Compound  Symmetry  Method  Remark  Maximum on-site magnetic moment [μB]  Spontaneous magnetization [T]  Magnitude of the spin polarization at the Fermi level [%]  Energy advantage of parallel spin alignment over the best alternative arrangement [meV per magnetic atom]
europium tin chloride EuSnCl₄  P4/mmm  r2SCAN+rVV10  the magnetic order is undecided  6.87  0.50  84  0.0